crystal  space group  method  result
BaPt2Cu3  P6/mmm  r2SCAN meta-GGA  nearest neighbours (Pt–Cu) 2.58 Å; nearest neighbours (Ba–Pt) 3.18 Å
Ba2Y3Te6  C2/m  r²SCAN+rVV10  nearest neighbours (Y–Te) 3.08 Å; nearest neighbours (Ba–Te) 3.42 Å
Y3Mg2Zn2  C2/m  r2SCAN meta-GGA  nearest neighbours (Zn–Zn) 2.46 Å; nearest neighbours (Y–Zn) 2.95 Å; nearest neighbours (Mg–Zn) 3.06 Å
Mn4Co8Ga3Al  R-3m  r2SCAN meta-GGA  nearest neighbours (Mn–Co) 2.43 Å; nearest neighbours (Co–Ga) 2.46 Å; nearest neighbours (Co–Al) 2.48 Å